Calculated properties

With ωB97M-V//r²SCAN+rVV10, we obtain for butanoic acid adsorbed on amorphous SiO2 with 4.1 OH per nm² (1.45 nm² cell) (remark: not checked against measurements; one patch of a glass that a learned potential made; the slab has a lower form) an adsorption energy for molecular (undissociated) adsorption, negative if favourable of -1.31 eV.
Calculations on Mo(CO)6 adsorbed on a full inhibitor layer of HCOOH (bound by HCOOH + NH2* → CHO2* + NH3; 4.3 per nm²), less one molecule per cell, on amorphous Si3N4 with 4.3 NH2 and 4.3 NH per nm² (1.16 nm² cell) with ωB97M-V//r²SCAN+rVV10 (remark: not checked against measurements; one patch of a glass that a learned potential made; the slab has a lower form) yield an adsorption energy for molecular (undissociated) adsorption, negative if favourable of -0.71 eV.
Calculations on bis(ethylbenzene)molybdenum adsorbed on a full inhibitor layer of butanethiol (bound by BuSH → C4H9S* + ½ H2; 5.9 per nm²) on bare Mo(110) (1.54 nm² cell) with optB88-vdW//r²SCAN+rVV10 (remark: not checked against measurements; a structure isn't fully relaxed) yield an adsorption energy for molecular (undissociated) adsorption, negative if favourable of -0.65 eV.
Calculations on MoO2Cl2 adsorbed on a full inhibitor layer of ethanol (bound by EtOH + OH* → C2H5O* + H2O; 3.4 per nm²), less one molecule per cell, on a-WO3 surface (4.1 OH nm⁻²) representing the native oxide of tungsten (1.46 nm² supercell) with rev-vdW-DF2//r²SCAN+rVV10 (remark: not checked against measurements; one patch of a glass that a learned potential made) yield an adsorption energy for molecular (undissociated) adsorption, negative if favourable of -0.56 eV.
With rev-vdW-DF2//r²SCAN+rVV10, we obtain for tetrakis(dimethylamido)hafnium adsorbed on a full inhibitor layer of pyridine (bound by pyridine → C5H4N* + ½ H2; 4.5 per nm²) on clean (100) surface of TiN (1.78 nm² supercell) (remark: not checked against measurements) an adsorption energy for molecular (undissociated) adsorption, negative if favourable of -0.57 eV.
Calculations on (cyclopentadienyl)tris(dimethylamido)hafnium adsorbed on a full inhibitor layer of 1-hexyne (bound by BuCCH → C6H9* + ½ H2; 6.1 per nm²) on clean Cu(111) surface (1.48 nm² supercell) with r²SCAN+rVV10 (remark: not checked against measurements) yield an adsorption energy for molecular (undissociated) adsorption, negative if favourable of -0.48 eV.
Calculations on (benzene)(1,3-cyclohexadiene)ruthenium adsorbed on a full inhibitor layer of acetic acid (bound by AcOH → C2H3O2* + ½ H2; 7.6 per nm²), less one molecule per cell, on clean Ru(0001) surface (1.57 nm² supercell) with r²SCAN+rVV10 (remark: not checked against measurements) yield an adsorption energy for molecular (undissociated) adsorption, negative if favourable of -0.54 eV.
With optB88-vdW//r²SCAN+rVV10, we obtain for (dimethylamino)trimethylsilane adsorbed on GaN(0001) with 3/4 ML OH and 1/4 ML H2O on the top-layer Ga atoms (1.05 nm² supercell) (remark: not checked against measurements; the polar slab has an unscreened field; the slab has a lower form) an adsorption energy for molecular (undissociated) adsorption, negative if favourable of -0.78 eV.
Calculations on methoxo(methyl)bis(methylcyclopentadienyl)hafnium adsorbed on a full inhibitor layer of aniline (bound by aniline + OH* → C6H6N* + H2O; 4.2 per nm²) on amorphous HfO2 with 6.7 OH/nm² (1.19 nm² supercell) with rev-vdW-DF2//r²SCAN+rVV10 (remark: not checked against measurements; one patch of a glass that a learned potential made) yield an adsorption energy for molecular (undissociated) adsorption, negative if favourable of -0.69 eV.
With optB88-vdW//r²SCAN+rVV10, we obtain for MoO2Cl2 adsorbed on a full inhibitor layer of butanal (bound by butanal → C4H7O* + ½ H2; 4.0 per nm²) on clean W(110) surface (1.48 nm² supercell) (remark: not checked against measurements) an adsorption energy for molecular (undissociated) adsorption, negative if favourable of -1.35 eV.
With optB88-vdW//r²SCAN+rVV10, we obtain for GeH4 adsorbed on bare Ge(100), with buckled dimers (p(2×2)) (1.28 nm² cell) (remark: not checked against measurements) an adsorption energy for molecular (undissociated) adsorption, negative if favourable of -0.35 eV.
With optB88-vdW//r²SCAN+rVV10, we obtain for methoxo(methyl)bis(methylcyclopentadienyl)hafnium adsorbed on unpassivated a-Al2O3 slab without adsorbates (1.11 nm² supercell) (remark: not checked against measurements; one patch of a glass that a learned potential made; the adsorbed molecule has a nearly broken bond) an adsorption energy for molecular (undissociated) adsorption, negative if favourable of -2.86 eV.